According to MS0, Ge1 Mn1 O4 (space group C2/m, #12) (remark: doubtful) has a hole effective mass (harmonic mean over directions) of 2.086 m_e. According to PET-OMat-S+D3(BJ) (machine-learned potential), In2 S8 Zn5 (space group I-4m2, #119) has a bulk modulus K of 57 GPa. At the HSE06 level, Rb1 Rh1 S2 (space group R3m, #160) shows a formation energy of -0.92 eV atom⁻¹. At the HSE06 level, Hg3 Mg4 Se3 Te4 (space group R3m, #160) (fixed Cd4Hg3Se3Te4 cell) shows a calculated direct band gap of 0.843 eV. At the PBEsol level, As1 Ga6 P5 (space group C222, #21) (-1.6% [010] uniaxial strain) shows a strain energy of 1.605 meV per atom and a stress along the uniaxial loading direction (positive for tension) of -1.434 GPa. At the GAM level, Ag1 In1 Mn1 Te2 (space group I-4m2, #119) shows a maximum atom-resolved spin moment of 4.142 Bohr magnetons. According to r2SCAN, Ge4 Pd3 Sr2 Zn1 (space group P-4m2, #115) has a density of states within about 0.2 eV of the Fermi energy of 0.420 states/eV per atom. At the SevenNet-0 (machine-learned potential) level, Ru1 Ti4 (space group I4/m, #87) shows a formation energy of -0.35 eV atom⁻¹.